Task: estimate the optB88-vdW result for a 2D form of trigonal NbSSe (#164) (2L).
Answer: density of states within about 0.2 eV of the Fermi level 0.885 states/eV per atom

Q: What does DFT-LDA give for a (001) slab of CrB-type zirconium monosilicide (9.4 Å thick film)?
A: The density of states within about 0.2 eV of the Fermi level is 0.334 states/eV per atom.

Task: estimate the r2SCAN meta-GGA result for tetragonal YC2 (I4/mmm).
Answer: density of states within about 0.2 eV of the Fermi level 0.246 states/eV per atom and mean Fermi velocity 9.544 10⁵ m/s

Q: What does DFT (PBEsol) give for C11b Hf₂Cu?
A: The density of states within about 0.2 eV of the Fermi level is 0.512 states/eV per atom and the mean Fermi velocity is 3.866 10⁵ m/s.

Q: What does DFT (PBEsol) give for NiAs-type SnCu?
A: The density of states within about 0.2 eV of the Fermi level is 0.326 states/eV per atom and the mean Fermi velocity is 11.61 10⁵ m/s.

Q: What does DFT (PBEsol) give for a (110) slab of cubic manganese sulfide (#225) (6.8 Å thick film)?
A: The density of states within about 0.2 eV of the Fermi level is 0.747 states/eV per atom, the spin polarisation near the Fermi level is -45.27 % and the largest spin moment on one atom is 3.936 μB.

Task: estimate the WC result for the (100) surface of W2MoSi6 (C2/m) (3.9 Å film).
Answer: density of states within about 0.2 eV of the Fermi level 0.844 states/eV per atom

Q: What does DFT (PBE) give for a (100) slab of rhombohedral Hf₅C₂N₃ (#166) (8.3 Å thick film)?
A: The density of states within about 0.2 eV of the Fermi level is 0.459 states/eV per atom.

Q: What does DFT (PBE) give for a (112̄0) slab of trigonal Ru₂Ni (#164) (5.3 Å thick film)?
A: The density of states within about 0.2 eV of the Fermi level is 1.442 states/eV per atom.

Q: What does DFT-LDA give for the (001) surface of CdO (Fm-3m) (11.8 Å film) (remark: doubtful)?
A: The density of states within about 0.2 eV of the Fermi level is 0.059 states/eV per atom.

Task: estimate the PBE+rVV10L result for the (001) surface of Ti2Ag (I4/mmm) (11.8 Å film).
Answer: density of states within about 0.2 eV of the Fermi level 1.579 states/eV per atom

Q: What does DFT (PBEsol) give for a (110) slab of fcc scandium dihydride (10.0 Å thick film)?
A: The density of states within about 0.2 eV of the Fermi level is 0.262 states/eV per atom.